Ti2SiC in P63/mmc, (10-11) surface; r2SCAN+rVV10; surface energy γ 2.5 J/m2
ullmannite-type IrSbSe(211) surface in P2_13; r2SCAN+rVV10 (remark: may be polar); surface energy γ 1.7 J/m2
SrLaPrCo2ThO8 in Cm, (11-3) surface; DFT-r2SCAN; surface energy γ 0.9 J/m2
Ba2CdS2F2(111) surface in P4_2/nmc; DFT-r2SCAN; surface energy γ 0.5 J/m2
InAl2P3(110) surface in Cmc2_1; DFT-r2SCAN; surface energy γ 0.8 J/m2
ZnAl2SiN4(010) surface in Pmn2_1; DFT-r2SCAN; surface energy γ 2.2 J/m2
Cs2NaInCl6(111) surface in Fm-3m; r2SCAN+rVV10; surface energy γ 0.3 J/m2
Zn8(NH2)3(OH)2F11(100) surface in Pm; DFT-r2SCAN; surface energy γ 0.4 J/m2
W2TeSe3 in P-6m2, (0001) surface; r2SCAN+rVV10; surface energy γ 0.2 J/m2
Ba5Sn3O(101) surface in I4/mcm; r2SCAN+rVV10; surface energy γ 0.6 J/m2
Ba2MgHgP2F2(112) surface in P-4m2; r2SCAN+rVV10; surface energy γ 0.9 J/m2
Ta4CN3(10-12) surface in P-6m2; DFT-r2SCAN; surface energy γ 2.9 J/m2
Th2O2S(10-14) surface in P-3m1; DFT-r2SCAN; surface energy γ 0.9 J/m2
Nb2S(10-10) surface in P6_3/mmc; r2SCAN+D4 (remark: perhaps lowered by a distortion); surface energy γ 1.7 J/m2
ZnTiSiO5(001) surface in Cc; DFT-r2SCAN; surface energy γ 1.1 J/m2
Cu2HgSnSe3S(11-1) surface in Cm; DFT-r2SCAN; surface energy γ 0.4 J/m2